When ferroelectric NbLiO$_3$ (+1.2% [0001] uniaxial strain) is calculated with G0W0+BSE, the E$_B$ of the lowest-lying direct exciton is 0.721 eV, the photon energy of the first optically allowed exciton resonance is 5.086 eV and the refractive index n at 589 nm with electron-hole interaction is 2.283. In experiments on unstrained NbLiO3 (R3c), the refractive index is 2.29 (at 633 nm, zero field).

When the Ta-W-Al compound Ta$_2$WAl$_3$ (space group R$\bar{3}$m, No. 166) is calculated with r2SCAN, the electronic density of states near the Fermi level (within about 0.2 eV) is 0.561 states/eV per atom, the Drude ħω_p (rms average over x, y and z) is 3.965 eV, the Drude ħω_p (ab-plane component) is 3.992 eV, the unscreened plasma frequency along c is 3.908 eV, the mean ρ$_0$ × λ over crystal directions is 13.73 10⁻¹⁶ Ω m² and the in-plane ρ$_0$ × λ (⊥ c) is 13.90 10⁻¹⁶ Ω m².

When the Ti-Pt-Al compound TiPtAl$_2$ (space group Fm$\bar{3}$m, No. 225) is calculated with HSE06, the electronic density of states near the Fermi level (within about 0.2 eV) is 0.334 states/eV per atom, the spin polarization ratio near the Fermi energy is 73.47 % and the maximum spin magnetic moment on a single atom is 1.646 μ_B.

When ordered Mg$_{0.2}$Zn$_{0.8}$Se (space group I$\bar{4}$, No. 82) is calculated with PBEsol, the mean atomic volume is 23 Å³/atom.

We ran HSE06 on Ga$_2$Al$_2$NAs$_3$ (space group Pmm2, No. 25) and found that its mean atomic volume is 19 Å³/atom.

We ran PBEsol on AuInSb (space group R-3m) and found that its enthalpy of formation is -0.1 eV per atom.

We ran r2SCAN on the Ti-Cd compound Ti$_2$Cd (space group I4/mmm, No. 139) (with the lattice vectors of Ti$_2$Zn) and found that its lowest Γ-point phonon frequency excluding acoustic modes (imaginary reported as negative) is 190.8 cm^-1.

When BaLaCu2Sb2 (space group P-3m1) is calculated with PET-MAD-S 1.6 (machine-learned potential), the elastic modulus C$_{44}$ is 34.04 GPa, the Poisson's ratio (Hill) is 0.259, the polycrystalline longitudinal elastic wave velocity v$_l$ is 3.883 km/s, the S-wave velocity of the polycrystalline material is 2.216 km/s and the elastic Debye temperature θ$_D$ is 244.9 K.